At the DFT-PBEsol level, PtNiGe2Si2 (space group R-3m) (-1.2% uniaxial strain along [0001]) shows a density of states within about 0.2 eV of the Fermi level of 0.334 states/eV per atom, an energy relative to the unstrained cell of 0.813 meV/atom and a uniaxial stress, positive in tension of -1.492 GPa.

At the PET-OMAD-S (machine-learned potential) level, W2CuCS2 (space group P3m1, #156) (remark: doubtful: the cell is unstable against strain in DFT) shows a bulk modulus of 170 GPa.